Q: What does transition-state theory on rev-vdW-DF2//r2SCAN+rVV10 give for the reaction [C2H3O2]* + MoOCl4 → Cl* + [C2H3O2]MoOCl3* at a full inhibitor layer of acetic acid (bound by AcOH + OH* → C2H3O2* + H2O; 5.4 per nm²) on a-Al2O3 (7.2 OH/nm²) (in-plane cell area 1.11 nm², pressure of the gas 10 Pa) (remark: not checked against measurements; an unconfirmed saddle; one patch of a glass that a learned potential made; other bonds change too; the reference layer relaxed to a lower form; the slab has a lower form; with estimated vibrations)?
A: The Arrhenius activation energy of the reaction from the adsorbed state (400 °C) is 2.06 eV, the log10 of the rate constant of the reaction from the adsorbed state in s⁻¹ (400 °C) is -2.2, the log10 of the reverse rate constant in s⁻¹ (400 °C) is 7.6 and the log10 of the forward rate per site in s⁻¹, ignoring the reverse reaction (400 °C) is -10.8.

Q: What does transition-state theory on ωB97M-V//r2SCAN+rVV10 give for the reaction Ru(tmm)(CO)3 → Ru(tmm)(CO)2* + CO (Ru(tmm)(CO)3 = tricarbonyl(trimethylenemethane)ruthenium) on β-Si3N4(0001) with 6.0 OH and 6.0 NH per nm² (1.50 nm² cell, gas at 10 Pa) (remark: r2SCAN+rVV10 missed its lab check on sticking probabilities; the slab has a lower form; with estimated vibrations)?
A: The Arrhenius activation energy of the reaction from the adsorbed state (250 °C) is 1.73 eV, the log10 of the rate constant of the reaction from the adsorbed state in s⁻¹ (250 °C) is -3.3, the log10 of the reverse rate constant in s⁻¹ (250 °C) is 6.3 and the log10 of the reaction probability per collision (250 °C) is -14.9.

Q: What does transition-state theory on rev-vdW-DF2//r2SCAN+rVV10 give for the reaction BuSH → SBu* + H* (by S-H scission, opening one of the surface's Si-O bonds; BuSH = butanethiol) on dehydrated a-SiO2 (1.4 free OH nm⁻², strained and exposed Si) (in-plane cell area 1.45 nm², pressure of the gas 10 Pa) (remark: this method missed its lab check on sticking probabilities; one patch of a glass that a learned potential made; the slab has a lower form)?
A: The Arrhenius activation energy of the reaction from the adsorbed state (250 °C) is 0.37 eV, the log10 of the rate constant of the reaction from the adsorbed state in s⁻¹ (250 °C) is 9.3, the log10 of the reverse rate constant in s⁻¹ (250 °C) is 2.8 and the log10 of the forward rate per site in s⁻¹, ignoring the reverse reaction (250 °C) is 4.3.

Task: estimate the transition-state theory on r2SCAN+rVV10 result for the reaction N-H* + MoF6 → N-MoF5* + HF on AlN(0001) with a mixed 3:1 NH2:NH3 termination, one group on every top Al atom (in-plane cell area 1.00 nm², pressure of the gas 10 Pa) (remark: this method missed its lab check on sticking probabilities; a lower path may exist; a proton moves first, over the path's highest saddle; includes a surface proton's move; other bonds change too; the polar slab has an unscreened field).
Answer: Arrhenius activation energy of the reaction from the adsorbed state (250 °C) 0.45 eV, log10 of the prefactor of the reaction from the adsorbed state in s⁻¹ (250 °C) 13.4 and log10 of the rate constant of the reaction from the adsorbed state in s⁻¹ (250 °C) 9.0

Q: What does transition-state theory on ωB97M-V//r2SCAN+rVV10 give for the reaction C3H9OSi* + H2O → C3H10OSi + OH* at a full inhibitor layer of (dimethylamino)trimethylsilane (bound by SiMe3(NMe2) + H* → SiC3H9* + C2H7N; 2.5 per nm²) on a-HfO2 (6.7 OH/nm²) (in-plane cell area 1.19 nm², pressure of the gas 10 Pa) (remark: r2SCAN+rVV10 missed its lab check on layers' densities and losses; one patch of a glass that a learned potential made)?
A: The Arrhenius activation energy of the reaction from the adsorbed state (250 °C) is 1.06 eV, the log10 of the rate constant of the reaction from the adsorbed state in s⁻¹ (250 °C) is 2.2, the log10 of the reverse rate constant in s⁻¹ (250 °C) is 9.5, the Arrhenius activation energy of desorption of the gaseous product (250 °C) is 0.56 eV, the log10 of the rate constant of desorption of the gaseous product in s⁻¹ (250 °C) is 11.8 and the log10 of the reaction probability per collision (250 °C) is -5.5.

Task: estimate the transition-state theory on optB88-vdW//r2SCAN+rVV10 result for the reaction HfCp2Me2 → C12H15Hf* + H* (by C-H scission; HfCp2Me2 = bis(cyclopentadienyl)dimethylhafnium) on bare (111) face of platinum (in-plane cell area 1.07 nm², pressure of the gas 10 Pa) (remark: r2SCAN+rVV10 missed its lab check on sticking probabilities; a lower, reacted state exists; its electronic state is in doubt; with estimated vibrations).
Answer: Arrhenius activation energy of the reaction from the adsorbed state (250 °C) 0.28 eV, log10 of the rate constant of the reaction from the adsorbed state in s⁻¹ (250 °C) 10.0, log10 of the reverse rate constant in s⁻¹ (250 °C) 4.9 and log10 of the reaction probability per collision (250 °C) 0.0

Q: What does transition-state theory on r2SCAN+rVV10 give for the reaction Mo(NtBu)2(NMe2)2 → Mo(NtBu)2(NMe2)* + NMe2* (Mo(NtBu)2(NMe2)2 = bis(tert-butylimido)bis(dimethylamido)molybdenum) at a full inhibitor layer of butanal (bound by butanal → C4H7O* + ½ H2; 5.9 per nm²), less one molecule per cell, on bare (110) face of molybdenum (in-plane cell area 1.54 nm², pressure of the gas 10 Pa) (remark: not checked against measurements; a structure isn't fully relaxed; from a constrained structure, not a true saddle; with estimated vibrations)?
A: The Arrhenius activation energy of the reaction from the adsorbed state (250 °C) is 5.18 eV, the log10 of the prefactor of the reaction from the adsorbed state in s⁻¹ (250 °C) is 8.5, the log10 of the rate constant of the reaction from the adsorbed state in s⁻¹ (250 °C) is -41.4 and the log10 of the reaction probability per collision (250 °C) is -55.1.

Q: What does transition-state theory on optB88-vdW//r2SCAN+rVV10 give for the reaction O-H* + Si(nPr)(OMe)3 → O-Si(nPr)(OMe)2* + MeOH (Si(nPr)(OMe)3 = trimethoxy(propyl)silane) on amorphous MoO3 surface bearing 4.1 OH groups per square nanometer, a model of the native oxide on Mo metal (in-plane cell area 1.46 nm², pressure of the gas 10 Pa) (remark: r2SCAN+rVV10 missed its lab check on sticking probabilities; a lower path may exist; one patch of a glass that a learned potential made)?
A: The Arrhenius activation energy of the reaction from the adsorbed state (250 °C) is 0.98 eV, the log10 of the rate constant of the reaction from the adsorbed state in s⁻¹ (250 °C) is 2.4, the log10 of the reverse rate constant in s⁻¹ (250 °C) is 3.4 and the log10 of the reaction probability per collision (250 °C) is -6.5.

Q: What does transition-state theory on rev-vdW-DF2//r2SCAN+rVV10 give for the reaction [C2H3O2]* + Ru(dmbd)(CO)3 → [C2H3O2]Ru(dmbd)(CO)2* + CO (Ru(dmbd)(CO)3 = tricarbonyl(2,3-dimethylbutadiene)ruthenium) at a full inhibitor layer of acetic acid (bound by AcOH → C2H3O2* + ½ H2; 6.7 per nm²), less one molecule per cell, on bare (111) face of copper (in-plane cell area 1.48 nm², pressure of the gas 10 Pa) (remark: not checked against measurements; an unconfirmed saddle; with estimated vibrations)?
A: The Arrhenius activation energy of the reaction from the adsorbed state (250 °C) is 2.04 eV, the log10 of the rate constant of the reaction from the adsorbed state in s⁻¹ (250 °C) is -8.6, the log10 of the reverse rate constant in s⁻¹ (250 °C) is 7.4 and the log10 of the reaction probability per collision (250 °C) is -23.4.

Task: estimate the transition-state theory on r2SCAN+rVV10 result for the reaction O-H* + MoCl5 → O-MoCl4* + HCl at a full inhibitor layer of acetic acid (bound by AcOH + OH* → C2H3O2* + H2O; 4.1 per nm²), less one molecule per cell, on amorphous TiO2 with 4.1 OH per nm² (1.46 nm² cell, gas at 10 Pa) (remark: not checked against measurements; from a constrained structure, not a true saddle; one patch of a glass that a learned potential made; with estimated vibrations).
Answer: Arrhenius activation energy of the reaction from the adsorbed state (400 °C) 0.25 eV, log10 of the prefactor of the reaction from the adsorbed state in s⁻¹ (400 °C) 13.2, log10 of the rate constant of the reaction from the adsorbed state in s⁻¹ (400 °C) 11.3 and log10 of the reaction probability per collision (400 °C) 0.0

Task: estimate the transition-state theory on rev-vdW-DF2//r2SCAN+rVV10 result for the reaction Ru(PhEt)(Et-chd) → Ru(PhEt)* + Et-chd* (Ru(PhEt)(Et-chd) = (1-ethyl-1,4-cyclohexadiene)(ethylbenzene)ruthenium) at a full inhibitor layer of trimethoxy(propyl)silane (bound by Si(nPr)(OMe)3 → SiC5H13O2* + CH3O*; 1.7 per nm²), less one molecule per cell, on clean TiN(100) (in-plane cell area 1.78 nm², pressure of the gas 10 Pa) (remark: not checked against measurements; from a constrained structure, not a true saddle; the top may be a constrained point on the way into the layer; with estimated vibrations).
Answer: Arrhenius activation energy of the reaction from the adsorbed state (250 °C) 1.27 eV, log10 of the rate constant of the reaction from the adsorbed state in s⁻¹ (250 °C) 3.5, log10 of the reverse rate constant in s⁻¹ (250 °C) -5.5 and log10 of the reaction probability per collision (250 °C) -7.6

Q: What does transition-state theory on HSE06-D3(BJ)//r2SCAN+rVV10 give for the reaction Ge-H* + SiH4 → Ge-SiH3* + H2 on germanium (100) surface, 2×1 dimer reconstruction, with one hydrogen atom on each dimer atom (in-plane cell area 1.28 nm², pressure of the gas 10 Pa) (remark: r2SCAN+rVV10 missed its lab check on sticking probabilities; other bonds change too)?
A: The Arrhenius activation energy of the reaction from the adsorbed state (250 °C) is 1.80 eV, the log10 of the rate constant of the reaction from the adsorbed state in s⁻¹ (250 °C) is -5.6, the log10 of the reverse rate constant in s⁻¹ (250 °C) is -9.8 and the log10 of the reaction probability per collision (250 °C) is -17.4.

Task: estimate the transition-state theory on rev-vdW-DF2//r2SCAN+rVV10 result for the reaction Hf(NMe2)4 → C8H23HfN4* + H* (by C-H scission; Hf(NMe2)4 = tetrakis(dimethylamido)hafnium) at a full inhibitor layer of 1-hexyne (bound by BuCCH → C6H9* + ½ H2; 6.3 per nm²) on bare Ru(0001) (1.57 nm² cell, gas at 10 Pa) (remark: not checked against measurements; a surface atom is drawn up, over an unknown barrier; from a constrained structure, not a true saddle; with estimated vibrations).
Answer: Arrhenius activation energy of the reaction from the adsorbed state (250 °C) 6.48 eV, log10 of the rate constant of the reaction from the adsorbed state in s⁻¹ (250 °C) -53.8 and log10 of the reaction probability per collision (250 °C) -68.8

Q: What does transition-state theory on optB88-vdW//r2SCAN+rVV10 give for the reaction Cl* + Si2H6 → H* + SiH2(SiH3)Cl on dimerized (100) face of Si0.5Ge0.5 (2×1 reconstruction, every dimer atom singly Cl-terminated) (in-plane cell area 1.22 nm², pressure of the gas 10 Pa) (remark: r2SCAN+rVV10 missed its lab check on sticking probabilities; a lower path may exist; a lower, reacted state exists; one random arrangement of the alloy)?
A: The Arrhenius activation energy of the reaction from the adsorbed state (250 °C) is 1.33 eV, the log10 of the rate constant of the reaction from the adsorbed state in s⁻¹ (250 °C) is -1.7, the log10 of the reverse rate constant in s⁻¹ (250 °C) is 0.2 and the log10 of the reaction probability per collision (250 °C) is -14.4.

Task: estimate the transition-state theory on ωB97M-V//r2SCAN+rVV10 result for the reaction Mo(CO)6 → Mo(CO)5* + CO on a-InGaZnO4 (6.9 OH/nm²) (in-plane cell area 1.16 nm², pressure of the gas 10 Pa) (remark: r2SCAN+rVV10 missed its lab check on sticking probabilities; one patch of a glass that a learned potential made; the slab has a lower form).
Answer: Arrhenius activation energy of the reaction from the adsorbed state (250 °C) 1.11 eV, log10 of the rate constant of the reaction from the adsorbed state in s⁻¹ (250 °C) 2.2, log10 of the reverse rate constant in s⁻¹ (250 °C) 5.9 and log10 of the reaction probability per collision (250 °C) -8.4

Q: What does transition-state theory on rev-vdW-DF2//r2SCAN+rVV10 give for the reaction Si-H* + MoO2Cl2 → Si-(MoO2Cl2·H)* on H-passivated 4H-SiC(0001) with one H atom per top-layer Si (in-plane cell area 0.98 nm², pressure of the gas 10 Pa) (remark: this method missed its lab check on sticking probabilities; on the hexagonally stacked one of this polytype's two terraces)?
A: The Arrhenius activation energy of the reaction from the adsorbed state (250 °C) is 1.10 eV, the log10 of the rate constant of the reaction from the adsorbed state in s⁻¹ (250 °C) is 1.0, the log10 of the reverse rate constant in s⁻¹ (250 °C) is -1.2 and the log10 of the forward rate per site in s⁻¹, ignoring the reverse reaction (250 °C) is -9.4.

Task: estimate the transition-state theory on optB88-vdW//r2SCAN+rVV10 result for the reaction MoCl5 → MoCl4* + Cl* at a full inhibitor layer of 1-hexene (bound by BuCHCH2 → C6H11* + ½ H2; 3.4 per nm²), less one molecule per cell, on bare (110) face of tungsten (in-plane cell area 1.48 nm², pressure of the gas 10 Pa) (remark: not checked against measurements; an unconfirmed saddle; the inhibitors move aside, over an unknown barrier; with estimated vibrations).
Answer: Arrhenius activation energy of the reaction from the adsorbed state (400 °C) 0.05 eV, log10 of the rate constant of the reaction from the adsorbed state in s⁻¹ (400 °C) 12.8, log10 of the reverse rate constant in s⁻¹ (400 °C) 11.5 and log10 of the forward rate per site in s⁻¹, ignoring the reverse reaction (400 °C) 4.1